Computed values

Within r2SCAN, InAl4Sb5 (I-4m2) (-0.8% biaxial strain in the (001) plane) is found to have a (001) out-of-plane strain of 0.771 %.
tetragonal yttrium niobate (I4$_1$/a) (+2.4% biaxial strain in the (001) plane) was studied in r2SCAN, where its (001) out-of-plane strain equals -1.462 %.
ordered Cd$_{0.25}$Zn$_{0.75}$Te (P$\bar{4}$m2) (+0.8% biaxial strain in the (001) plane) was studied in r2SCAN, where its (001) out-of-plane strain equals -0.913 %.
Fe$_2$Pb$_2$OS$_2$F$_2$ (I4/mmm) (-3% biaxial strain in the (001) plane) was studied in r2SCAN, where its (001) out-of-plane strain equals 3.497 %.
Within r2SCAN, roquesite (copper indium sulfide) (+3% biaxial strain in the (001) plane) is found to have a (001) out-of-plane strain of -4.025 %.
SnIn$_2$S (I$\bar{4}$2d) (-1.5% biaxial strain in the (001) plane) was studied in r2SCAN, where its (001) out-of-plane strain equals 1.619 %.
Al$_3$BN$_2$P$_2$ (P$\bar{4}$m2) (+0.8% biaxial strain in the (001) plane) was studied in HSE06, where its (001) out-of-plane strain equals -0.853 %.
ZrSe$_2$Br$_2$ (C2/m) (-3.6% biaxial strain in the (001) plane) was studied in HSE06+D3 (remark: doubtful: the result may have an error that comes from the set-up or the analysis), where its (001) out-of-plane strain equals 2.682 %.